compound & space group & functional & remark & highest optical phonon frequency at Γ [1/cm] \\
\hline
Au₇Pt & Fm3̄m, #225 & GGA-PBEsol & without LO-TO splitting & 162 \\